Q: What does transition-state theory on r2SCAN-D4//PBE0-D3(BJ) give for the gas-phase reaction MoBr5 + NH3 → MoBr4(NH2) + HBr (remark: not checked against measurements; the barrier from the reactants' complex may be much higher)?
A: The log10 of the rate per molecule in s⁻¹ at a co-reactant partial pressure of 100 Pa and 200 °C is -0.6, the log10 of the rate per molecule in s⁻¹ at a co-reactant partial pressure of 100 Pa and 300 °C is -0.2 and the log10 of the rate per molecule in s⁻¹ at a co-reactant partial pressure of 100 Pa and 400 °C is 0.1.

Q: What does harmonic transition-state theory on rev-vdW-DF2 give for the surface reaction cyclo[CH2CH2CH2CHCH](ads) → cyclo[CH2CH2CHCHCH](ads) + H(ads) on IrSi(011) (Si termination, b < a < c setting) (remark: this method missed its lab check on barriers)?
A: The 200 °C forward rate constant, log10(k/s⁻¹) is 7.4, the 300 °C forward rate constant, log10(k/s⁻¹) is 8.5, the 400 °C forward rate constant, log10(k/s⁻¹) is 9.3, the lg(k_rev/s⁻¹) at 300 °C, site-normalised, unit coverages is 5.5 and the log10 of the reactive sticking probability at 300 °C is -0.1.

Task: estimate the B2GP-PLYP-D3(BJ)//ωB97X-D3(BJ) result for the Fe(CO)(NO)⁻ + CO channel of dissociative attachment to Fe(CO)2(NO) in the gas phase (remark: not checked against measurements).
Answer: minimum energy thermochemically required for the reaction at 0 K -0.14 eV

Task: estimate the r2SCAN+rVV10 result for the removal of one surface atom as CuBr2(g) on copper (100) surface, bare before adsorption, with 7.9 × 10¹⁴ Br atoms/cm² adsorbed (periodic surface cell, 1.01 nm² in area) (remark: not checked against measurements; an upper bound).
Answer: lowest removal energy found among the sites, with any ligands supplied by the surface 4.24 eV

Q: What does r2SCAN+rVV10 give for the reaction O-MoCl4* + H2O → O-MoCl3(OH)* + HCl (co-reactant's ligand exchange; following O-H* + MoCl5 → O-MoCl4* + HCl; the grafted Mo is bonded to one O of the surface) on α-cristobalite SiO2(101) with 4.9 single silanols per nm² (1.63 nm² cell) (remark: this method missed its lab check on barriers; a lower path may exist)?
A: The transition-state energy relative to the adsorbed state is 1.02 eV, the transition-state energy relative to the separated reactants is -0.12 eV, the reverse barrier from the adsorbed products is 0.20 eV and the overall barrier height, largest energy difference between any state and a later, higher one, counting desorption is 1.30 eV.

Task: estimate the r2SCAN+rVV10 result for Pca2₁ ZrO2 with Y on 6.25% and Ta on 6.25% of the cation sites (on a (001) polar-phase template at +2% epitaxial strain, in its own energetically favored orientation, one Zr28Y2Ta2O64 quasirandom configuration) (remark: not checked against measurements).
Answer: shortest edge length of the pseudo-cubic unit cell 5.009 Å, intermediate pseudocubic lattice parameter 5.170 Å and pseudocubic long-axis length 5.379 Å

Q: What does transition-state theory on ωB97M-V//r2SCAN+rVV10 give for HfCl4 adsorbed on a full inhibitor layer of acetic acid (bound by AcOH + OH* → C2H3O2* + H2O; 5.4 per nm²) on amorphous Al2O3 film surface with an areal OH density of 7.2/nm² (1.11 nm² of surface per supercell) (remark: not checked against measurements; one patch of a glass that a learned potential made; the reference layer relaxed to a lower form; the slab has a lower form; with estimated vibrations)?
A: The k_B T² d ln k_des/dT for molecular desorption at 250 °C is 1.96 eV, the lg(k_des/s⁻¹), molecular desorption, T = 150 °C is -4.6, the lg(k_des/s⁻¹), molecular desorption, T = 250 °C is -0.1 and the lg(k_des/s⁻¹), molecular desorption, T = 350 °C is 2.9.

Task: estimate the harmonic transition-state theory on optB88-vdW//rev-vdW-DF2 result for the reaction CH3NCH* → CH3N* + CH* on Al/Sc-terminated Al3Sc(111) (remark: the same calculation in rev-vdW-DF2 missed its lab check on barriers).
Answer: 200 °C forward rate constant, log10(k/s⁻¹) 6.0, 300 °C forward rate constant, log10(k/s⁻¹) 7.3, 400 °C forward rate constant, log10(k/s⁻¹) 8.2 and lg(k_rev/s⁻¹) at 300 °C, site-normalised, unit coverages 0.2

Q: What does ωB97M-V//r2SCAN+rVV10 give for the etch step (*Ge)2(*SiF)SiF + HF(g) → (*Ge)2SiF2 + *SiHF (HF breaking the Si-Si dimer bond; Ge in place of two of the site's Si neighbours) on Si(100)-(2×1), with one F on each dimer atom (1.18 nm² cell) (remark: r2SCAN+rVV10 missed its lab check on barriers)?
A: The ΔE‡ relative to the adsorbed state is 1.61 eV, the transition-state energy relative to the separated reactants is 1.30 eV, the reverse barrier is 3.04 eV and the overall energy barrier (largest energy rise from any state to any later state) is 1.61 eV.

Task: estimate the harmonic transition-state theory on r2SCAN+rVV10//rev-vdW-DF2 result for the surface reaction CH2NH_ads → CH2N_ads + H_ads on single-crystal Mo(110) (remark: the same calculation in rev-vdW-DF2 missed its lab check on barriers).
Answer: 200 °C forward rate constant, log10(k/s⁻¹) 2.9, 300 °C forward rate constant, log10(k/s⁻¹) 4.8, 400 °C forward rate constant, log10(k/s⁻¹) 6.1, lg(k_rev/s⁻¹) at 300 °C, site-normalised, unit coverages -1.4 and log10 of the reactive sticking probability at 300 °C 0.0

Q: What does PBE0-D3(BJ)//ωB97X-D3(BJ) give for the ionizing collision of an electron with a free CF2I molecule producing CFI + F⁺ + 2e (remark: not checked against measurements)?
A: The minimum energy thermochemically required for the reaction at 0 K is 21.74 eV.

Task: estimate the HSE06 on r2SCAN+rVV10 geometries result for ferroelectric Pca21-phase Hf0.5Zr0.5O2 with uncompensated V_O (3.12% of O sites) (cell relaxed to zero stress, single Hf16Zr16O62 SQS, all units switched together through Pbcm, oxygen penetrating the cation planes) (remark: not checked against measurements).
Answer: activation barrier for ferroelectric switching 163.6 meV per formula unit

Task: estimate the DFT (PBEsol) result for the fcc Rh asymmetric tilt GB (Σ = 5, boundary planes (110) and (7-10), tilt axis [001]) (remark: the same calculation in r2SCAN missed its lab check).
Answer: grain-boundary energy, γ_GB 1.781 J m-2

Task: estimate the ωB97M-V/SMD//B3LYP-D4 with 12 explicit outer waters and a learned potential's vibrations result for the aqueous conversion of [Cd(C4H4O6)(H2O)5] (capped trigonal prismatic, singlet, ligand bound by 1 alcohol OH and 1 carboxyl O, protonated at alcohol O and coordinated alcohol O) to [Cd(C4H4O6)(H2O)3] (octahedral, singlet, ligand bound by 1 alcohol OH and 2 carboxyl O, protonated at alcohol O and coordinated alcohol O) (balanced by liquid water; ligand, in any protonation state: L-tartrate) (remark: not checked against measurements; unsure by about 10 kJ/mol).
Answer: ΔG°(25 °C) 8.0 kJ mol⁻¹

Task: estimate the r2SCAN + Boltzmann transport with a constant relaxation time result for AuHf [No. 129] (r2SCAN-optimized geometry) (remark: this method missed its lab check on Hall coefficients for a constant mean free path; a component's sign depends on the scattering that is assumed).
Answer: ordinary low-field Hall coefficient R_H for B ∥ a at 295 K (negative for electrons) -0.874 ×10⁻¹⁰ m³/C, weak-field ordinary Hall constant at 295 K for a c-axis field (positive if hole-like) 1.86 ×10⁻¹⁰ m³/C and orientation-averaged normal Hall coefficient at 295 K (low field, negative for n-type conduction) 0.039 ×10⁻¹⁰ m³/C

Q: What does r2SCAN-D4//ωB97X-D3(BJ) give for gaseous ZnF(NH2) (name: amidofluorozinc) (remark: not checked against measurements)?
A: The vertical ionization energy is 9.84 eV, the IE_ad is 9.46 eV, the adiabatic electron affinity (EA_a) is 0.34 eV and the anion vertical detachment energy is 1.45 eV.

Task: estimate the r2SCAN-D4//ωB97X-D3(BJ) result for NiO⁻ formation by electron attachment to gas-phase NiO2 with loss of a neutral oxygen atom (remark: not checked against measurements; a ground state's spin is unsure).
Answer: minimum energy thermochemically required for the reaction at 0 K 1.71 eV

Q: What does rev-vdW-DF2 give for the band of the bend of OH bonded to two Sr and Ti (the higher in wavenumber of 2 such; 4 modes per cell) on hydroxylated tetragonal SrTiO3(001), SrO-ended, with 3.3 OH that bridge two Sr and 3.3 lattice OH per nm² (computational cell 1.2 nm² in area) (remark: not checked against measurements; the real surface's full reconstruction is left out)?
A: The infrared intensity per cell for polarization perpendicular to the surface is 1.3 km/mol.

Task: estimate the DFT (r2SCAN) result for interstitial H next to interstitial H in monoclinic HfO2 [P21/c] (charge 0, C1 symmetry, atom: one of the defect's two H, with 1 H and 1 Hf as neighbours).
Answer: single-atom spring constant k_max along the stiffest direction with all other atoms clamped 36.1 eV/Å², middle eigenvalue of the on-site force-constant matrix with all other atoms held fixed 3.97 eV/Å², on-site force constant along the softest direction (all other atoms fixed) 0.82 eV/Å² and harmonic zero-point energy difference (H minus D) 72 meV

Task: estimate the B2GP-PLYP-D3(BJ)//ωB97X-D3(BJ) result for the gas-phase dissociation MeNHNH2 → NHMe + NH2 (parent molecule: methylhydrazine) (remark: not checked against measurements).
Answer: BDE(0 K) 2.58 eV

Task: estimate the ωB97M-V//ωB97X-D3(BJ) result for gaseous IrO2H (name: hydridodioxoiridium).
Answer: ground-state 2S + 1 value 1

Task: estimate the ωB97M-V/SMD//B3LYP-D4 with 12 explicit outer waters result for the uncharged aqueous species [VO(OH)2(H2O)2] (trigonal bipyramidal, doublet).
Answer: mean sum of IAO partial charges on the outer water molecules 0.06 e

Q: What does HSE06 on r2SCAN geometries give for a Zn atom (bonded to 5 O; 2.79 Å from the defect) at interstitial H (charge +1; as a hydroxyl; nearest metals Zn at 2.4 Å, In at 2.6 Å, In at 2.7 Å, Zn at 2.8 Å and Ga at 2.9 Å) in amorphous In-Ga-Zn oxide (In:Ga:Zn = 2:2:1) (remark: such values missed their lab check; a learned potential made the glass)?
A: The ⁶⁷Zn quadrupole coupling C_Q (eQV_zz/h) is -14.5 MHz.

Q: What does r2SCAN+rVV10//rev-vdW-DF2 give for the SiH3OC(CF3)(CHC(CF3)(O)) surface species on Ir(111) (remark: the same calculation in rev-vdW-DF2 missed its lab check; some starts fell apart, so it may be short-lived)?
A: The adsorption energy ΔE_ads (exothermic negative) is -0.34 eV and the ΔE_form against gas-phase H2O, CH4, SiH4, HF and H2 is 9.96 eV.